Task: estimate the r2SCAN result for the interstitial O-O pair in AlRu (Pm-3m) (CsCl type structure, 108-site supercell).
Answer: pair separation r(O–O) for the most stable structure identified 2.83 angstrom